Simulation summary

monoclinic C₅H₁₀ErNO₈ in P2₁, #4 by r2SCAN+rVV10 -> mean N Bader volume 12.6 Å³, mean H Bader volume 4.6 Å³, mean Er Bader volume 12.3 Å³, mean C Bader volume 6.3 Å³, mean O Bader volume 14.6 Å³